Computed values

Rb2SbO(OH)5 (P-1)
functional: HSE
computed bandgap: 4.97 eV

SrSn2Se3 (Immm)
functional: HSE
computed bandgap: 0.92 eV

orthorhombic Ba₂InS₅Sc (Cmc2₁)
functional: HSE
computed bandgap: 2.83 eV

monoclinic CeK₂S₆U₂ (C2/m)
functional: HSE
computed bandgap: 0.59 eV

Tb2RuGe2 (C2/m)
functional: r²SCAN
remark: 4f levels left out
computed bandgap: 0.00 eV

Zr2Te2Se (P-3m1)
functional: HSE
computed bandgap: 0.00 eV

trigonal Ag₂NaTe₂Tl (P3̄m1)
functional: HSE
computed bandgap: 1.05 eV

trigonal Cl₈Cs₃Hg₂Rb (P3̄m1)
functional: r²SCAN+rVV10
computed bandgap: 3.63 eV

monoclinic CsO₄Rb (C2/m)
functional: HSE
computed bandgap: 2.02 eV

C7H5ONS (P21)
functional: HSE
computed bandgap: 4.08 eV

orthorhombic CrF₄K (Cmcm)
functional: HSE
computed bandgap: 4.98 eV

rhombohedral NaSe₂Y (R3̄m)
functional: HSE
computed bandgap: 2.68 eV

triclinic Au₂InSbSe₄ (P1)
functional: HSE
computed bandgap: 1.26 eV

monoclinic Cl₂F₄ReTl₂ (C2/m)
functional: HSE
computed bandgap: 3.34 eV

orthorhombic F₂IKPb (Cmcm)
functional: HSE
computed bandgap: 4.15 eV

hexagonal Ni₂Sn₃ (P6₃/mmc)
functional: r²SCAN
computed bandgap: 0.00 eV

Eu2Mn(BO3)2 (C2/m)
functional: HSE
computed bandgap: 2.24 eV

monoclinic InLi₄O₆Sb (C2)
functional: HSE
computed bandgap: 4.85 eV

orthorhombic BaFe₂N₄Sr₂ (Immm)
functional: HSE
computed bandgap: 1.51 eV

monoclinic Ag₂Cl₈NaTe (P2/m)
functional: HSE
computed bandgap: 0.13 eV

GeSiSe3 (C2/m)
functional: HSE
computed bandgap: 1.54 eV

hexagonal Ca₆FeN₅ (P6₃/mcm)
functional: HSE
computed bandgap: 1.46 eV

orthorhombic Pt₃Rh (Pmmm)
functional: r²SCAN
computed bandgap: 0.00 eV

cubic Ca₃O₄Sr (Pm3̄m)
functional: GW (G₀W₀@r²SCAN)
computed bandgap: 6.09 eV

monoclinic strontium peroxide (SrO₂) (C2/c)
functional: HSE
computed bandgap: 5.18 eV

monoclinic Al₂Br₈Ti (C2/c)
functional: HSE
computed bandgap: 2.98 eV

orthorhombic potassium pentachloronitrosylruthenate(II) (K₂RuONCl₅) (Pnma)
functional: HSE
computed bandgap: 3.36 eV

triclinic FeO₃Zn (P1̄)
functional: HSE
computed bandgap: 1.94 eV

orthorhombic CoF₁₁Rh₂ (Iba2)
functional: HSE
computed bandgap: 0.00 eV

monoclinic AgBiBr₆Li₂ (C2)
functional: HSE
computed bandgap: 3.62 eV

orthorhombic Ba₆CoCu₇O₂₄Sr₂ (Pmm2)
functional: HSE
computed bandgap: 0.00 eV

triclinic C₂₂H₃₂N₂O₅ (P1)
functional: HSE
computed bandgap: 5.29 eV